{"formula": "Y8AuGe5", "sg": "I-4", "case": "Ga-on-Ge substitution (site 1 of 2), 1 in 10", "xc": "DFT (PBEsol)", "substitution energy [eV]": 1.1}
{"formula": "2H-NbS2", "sg": "P6_3/mmc", "case": "Pd-on-Nb substitution, 1 in 8", "xc": "PET-OMAD-S (machine-learned potential)", "remark": "doubtful: it includes the strain energy of another functional's geometry", "substitution energy [eV]": 3.3}
{"formula": "Co2HfSi2", "sg": "I4/mmm", "case": "Mg substituting for Co, 1 in 10", "xc": "MACE-MPA-0 (machine-learned potential)", "substitution energy [eV]": 2.1}
{"formula": "NbMoSn4", "sg": "I4/mcm", "case": "Pb-on-Sn substitution, 1 in 16", "xc": "optB88-vdW", "remark": "doubtful: it includes the strain energy of another functional's geometry", "substitution energy [eV]": 0.6}
{"formula": "Ta5Nb3C2N2", "sg": "P3m1", "case": "Hf-on-Nb substitution (site 1 of 3), 1 in 12", "xc": "hybrid DFT (HSE06)", "remark": "doubtful: it includes the strain energy of another functional's geometry", "substitution energy [eV]": -0.2}
{"formula": "La2TaNbO8", "sg": "C2", "case": "N-on-O substitution (site 1 of 4), 1 in 16", "xc": "SCAN", "remark": "doubtful: it includes the strain energy of another functional's geometry", "substitution energy [eV]": 5.3}
{"formula": "MgBeSi2As4", "sg": "I-4", "case": "In-on-Si substitution (site 2 of 2), 1 in 10", "xc": "vdW-DF-cx", "remark": "doubtful: it includes the strain energy of another functional's geometry", "substitution energy [eV]": 0.4}
{"formula": "InAl5N5As", "sg": "P3m1", "case": "Sn-on-In substitution, 1 in 4", "xc": "DFT (PBEsol)", "substitution energy [eV]": 0.3}
{"formula": "ordered HgS0.25Te0.75", "sg": "R3m", "case": "Cd-on-Hg substitution (site 4 of 4), 1 in 16", "xc": "WC", "remark": "doubtful: it includes the strain energy of another functional's geometry", "substitution energy [eV]": -0.4}
{"formula": "La2Au", "sg": "Pnma", "case": "Ag substituting for Au, 1 in 8", "xc": "DFT (PBEsol)", "substitution energy [eV]": 1.2}
{"formula": "Ti6VRh5", "sg": "C2/m", "case": "Cu-on-Rh substitution (next to 4 Rh, 8 Ti and 2 V), 1 in 15", "xc": "hybrid DFT (HSE06)", "substitution energy [eV]": 1.8}
{"formula": "c-Zr3N4", "case": "Ca-on-Zr substitution, 1 in 12", "xc": "DFT (PBEsol)", "remark": "doubtful", "substitution energy [eV]": 3.9}
{"formula": "Cd2Zn2S3Te", "sg": "Pm", "case": "Al-on-Zn substitution (next to 3 S and 1 Te), 1 in 8", "xc": "DFT (LDA)", "substitution energy [eV]": 0.4}
{"formula": "PbSnS2", "sg": "R3m", "case": "Sb-on-S substitution (6-fold site), 1 in 14", "xc": "DFT (LDA)", "remark": "doubtful: it includes the strain energy of another functional's geometry", "substitution energy [eV]": 1.5}
{"formula": "Sc2Mn3Al", "sg": "R-3m", "case": "Lu-on-Sc substitution, 1 in 8", "xc": "r2SCAN+SOC", "substitution energy [eV]": 0.3}
{"formula": "Ti2W3N5", "sg": "P-6m2", "case": "O substituting for N (site 2 of 3), 1 in 20", "xc": "hybrid DFT (HSE06)", "substitution energy [eV]": -0.2}
{"formula": "Ag2CdSiS4", "sg": "Pmn2_1", "case": "Ga-on-Si substitution, 1 in 4", "xc": "hybrid DFT (HSE06)", "substitution energy [eV]": 1.3}
{"formula": "InAl3AsSb3", "sg": "P1", "case": "P-on-As substitution, 1 in 4", "xc": "DFT (r2SCAN)", "substitution energy [eV]": 0.0}
{"formula": "TiTaCo2Al4", "sg": "Pmm2", "case": "Mo-on-Ta substitution, 1 in 4", "xc": "AM05", "remark": "doubtful: it includes the strain energy of another functional's geometry", "substitution energy [eV]": -0.2}
{"formula": "3R-NbSe2", "case": "S-on-Se substitution (site 1 of 2), 1 in 32", "xc": "DFT (LDA)", "remark": "doubtful: it includes the strain energy of another functional's geometry", "substitution energy [eV]": -0.5}
{"formula": "RuCo2Ni", "sg": "Pmm2", "case": "Al substituting for Co (next to 6 Co, 2 Ni and 4 Ru), 1 in 16", "xc": "DFT (PBEsol)", "substitution energy [eV]": -1.0}
{"formula": "SrAgIn", "sg": "P31m", "case": "Pd-on-Ag substitution (next to 3 In and 6 Sr), 1 in 9", "xc": "hybrid DFT (HSE06)", "substitution energy [eV]": -1.0}
{"formula": "Sr7In3O2", "sg": "P2/m", "case": "Fe-on-In substitution (next to 2 In and 10 Sr), 1 in 6", "xc": "hybrid DFT (HSE06)", "substitution energy [eV]": 2.3}
{"formula": "MgPb2SnSe4", "sg": "P-1", "case": "Br-on-Se substitution (next to 1 Mg, 3 Pb and 2 Sn), 1 in 16", "xc": "PET-OMat-S (machine-learned potential)", "substitution energy [eV]": -0.2}